amorphous ZrO2 on amorphous Al2O3, Al atom (bonded to 4 O at 1.72 to 1.77 Å; 2.0 Å from the defect's centre; 1.1 Å into the amorphous Al2O3 from the interface) at an O vacancy (charge +2; 0.5 Å into the amorphous Al2O3 from the interface) in a stack by r2SCAN ΔSCF on HSE06 geometries (remark: atoms' shifts narrowly missed their lab check; one small model of the interface; includes a wider rearrangement of the stack; the frozen core made Al's shifts 12% off in test molecules) => Al 2p core-electron binding energy shift (ΔCEBE), zeroed at the interior average of the amorphous Al2O3 film without the defect -0.01 eV
α-Al2O3, Ir interstitial defect (Ir_i), charge +3, atom: Al with 6 O at 1.85 to 1.94 Å, 1 Ir at 2.26 Å and 1 Al at 2.29 Å, part of the defect by PBEsol ΔSCF on r2SCAN geometries (remark: such values missed their lab check, which had only other elements; metastable, as the same atoms form a lower defect) => EB(Al 2p) − EB(Al 2p, perfect crystal) 1.46 eV
w-AlN, C-Ti pair (CN–TiAl), charge 0, atom: Al with 3 N at 1.90 to 1.91 Å and 1 C at 1.94 Å, 1.9 Å from the defect by PBEsol ΔSCF on r2SCAN geometries (remark: such values missed their lab check, which had only other elements) => EB(Al 2p) − EB(Al 2p, perfect crystal) -0.45 eV